Calculated properties

| Compound | Space group | System | Theory | Remark | Result |
|---|---|---|---|---|---|
| TiVAl2 | P4/mmm | (110) surface, 7.7 Å film | DFT-LDA | doubtful: it includes the strain energy of another functional's geometry | specific surface energy 2.08 J/m^2 |
| ordered Cd₀.₂Zn₀.₈S (100) surface | Imm2, #44 | d_slab = 7.7 Å | DFT-LDA | - | EA 4.21 eV |